Simulation summary

## amorphous InGaZnO4 with 6.9 OH per nm², band of the antisymmetric W-F stretch of F bonded to W (mixed with the W-O stretch of OH bonded to Ga and W; the lower in wavenumber of 2 such; one mode per cell) at the reacting site after the step O-WF5* + H2O → O-WF4(OH)* + HF (earlier: WF6 binds at O-H and loses F as HF), 1.2 nm² cell
PBEsol results
remark: not checked against measurements; one small patch, and a learned potential made the glass; the product may have lower forms; rough, from few k-points
integrated IR absorption intensity per cell, summed over both in-plane polarisations: 4.9 km/mol

## (101) surface of α-cristobalite SiO₂ with 4.9 Q³ silanols/nm², band of the scissor of OH2 bonded to Mg (one mode per cell) at the reacting site before the step Mg-O-H* + Hf(NMe2)4 → Mg-O-Hf(NMe2)3* + HNMe2 (earlier: MgCp2 binds at O-H and loses Cp as CpH, then H2O replaces the grafted group's Cp with OH, releasing CpH), simulation cell of 1.6 nm²
rev-vdW-DF2 results
remark: not checked against measurements; other bonds also changed, which the equation doesn't show
integrated IR absorption intensity per cell, polarised along the surface normal: 13 km/mol

## otherwise H-saturated Si(110) surface, band of the antisymmetric C-H stretch of CH3 bonded to Si (2 modes per cell) at the reacting site after the step SiH3CH3(g) → SiH2CH3* + H* (at two bonded surface atoms (bare Si and bare Si)), simulation cell of 1.3 nm²
r2SCAN+rVV10 results
remark: not checked against measurements; the product may have lower forms
integrated IR absorption intensity per cell, polarised along the surface normal: 2.4 km/mol

## hydroxylated monoclinic HfO2(-111), with 2.3 terminal OH and 2.3 bridging OH per nm², band of the O-H stretch of hydrogen-bonded OH bonded to two Hf (one mode per cell) at the reacting site after the step OH* + MeSO3H → O3SMe* + H2O, 1.3 nm² cell
PBEsol results
remark: not checked against measurements; the product may have lower forms
integrated IR absorption intensity per cell, polarised along the surface normal: 100 km/mol

## hydroxylated α-Al2O3(0001), with 15.3 bridging OH per nm², band of the O-H stretch of OH bonded to two Al (2 modes per cell) at the reacting site before the step O-H* + (O)2HfCl2* → (O)3HfCl* + HCl (earlier: HfCl4 binds at O-H and loses Cl as HCl, then the grafted group loses Cl as HCl to another O-H), 1.4 nm² cell
r2SCAN+rVV10 results
remark: not checked against measurements
integrated IR absorption intensity per cell, polarised along the surface normal: 25 km/mol

## β-Si₃N₄(0001) surface terminated with 6.0 NH₂ and 6.0 NH per nm², band of the rock of CH3 bonded to N (the 3rd highest in wavenumber of 3 such; 2 modes per cell) at the reacting site after the step N-Hf(NH2)(NMe2)2* + NH3 → N-Hf(NH2)2(NMe2)* + HNMe2 (earlier: Hf(NMe2)4 binds at N-H and loses NMe2 as HNMe2, then NH3 replaces the grafted group's NMe2 with NH2, releasing HNMe2), simulation cell of 1.5 nm²
PBEsol results
remark: not checked against measurements; another conformer than in r2SCAN+rVV10; the product may have lower forms; rough, from few k-points
integrated IR absorption intensity per cell, summed over both in-plane polarisations: 2.2 km/mol

## clean (111) surface of iridium, band of the Ir-O stretch of O bonded to C and Ir (one mode per cell) at the reacting site before the step OMe* + H* → MeOH (earlier: MeOH dissociates at a bond to H), simulation cell of 1.0 nm²
r2SCAN+rVV10 results
remark: not checked against measurements
integrated IR absorption intensity per cell, polarised along the surface normal: 14 km/mol

## bare Ru(0001), band of the bend of CH bonded to two C and two Ru (the 3rd highest in wavenumber of 3 such; 2 modes per cell) at the reacting site after the step RuCp2 → C10H9Ru* + H* (RuCp2 dissociates at a C-H bond of a ring), 1.0 nm² cell
rev-vdW-DF2 results
remark: not checked against measurements; the product may have lower forms
integrated IR absorption intensity per cell, polarised along the surface normal: 8.3 km/mol

## zinc-blende ZnS(110), with one H2S for each top Zn, a third of them split into SH and H, band of the S-H stretch of weakly hydrogen-bonded SH bonded to three Zn (one mode per cell) at the reacting site before the step S-H* + HfCl4 → S-HfCl3* + HCl, 1.2 nm² cell
rev-vdW-DF2 results
remark: not checked against measurements
integrated IR absorption intensity per cell, polarised along the surface normal: 4.1 km/mol

## clean (110) surface of molybdenum, band of the antisymmetric deformation of CH3 bonded to three Mo (the higher in wavenumber of 2 such; one mode per cell) at the reacting site after the step Pt(MeCp)Me3 → Pt(MeCp)Me2* + Me*, simulation cell of 1.1 nm²
rev-vdW-DF2 results
remark: not checked against measurements; other bonds also changed, which the equation doesn't show; the product may have lower forms
integrated IR absorption intensity per cell, polarised along the surface normal: 0.2 km/mol

## clean (001) surface of WO₃ in the monoclinic phase, band of the symmetric Hf-Cl stretch of Cl bonded to Hf (one mode per cell) at the reacting site after the step HfCl4 → HfCl3* + Cl*, simulation cell of 1.1 nm²
PBEsol results
remark: not checked against measurements; the product may have lower forms; less sure, as it couples to atoms that were held
integrated IR absorption intensity per cell, polarised along the surface normal: 36 km/mol

## clean 2×1-reconstructed Si₀.₅Ge₀.₅(001) surface, band of the antisymmetric C-H stretch of CH3 bonded to Si (2 modes per cell) at the reacting site after the step SiH3CH3(g) → SiH2CH3* + H* (at the two atoms of one dimer (bare Si and bare Si)), simulation cell of 2.5 nm²
PBEsol results
remark: not checked against measurements; the product may have lower forms; rough, from few k-points
integrated IR absorption intensity per cell, summed over both in-plane polarisations: 4.4 km/mol